DFT results

TiSi2 (010) (Cmcm)/Fe2O3 (10-11) (R-3c) by r²SCAN+rVV10 (remark: this method failed a lab check: work of separation) → work of separation W_sep 2.71 J m-2